DFT results

PBEsol gives neutral indium on the gallium site in CuPt-type In₀.₅Ga₀.₅As (28-atom cell) a calculated energy gap between occupied and unoccupied states of 0.000 eV.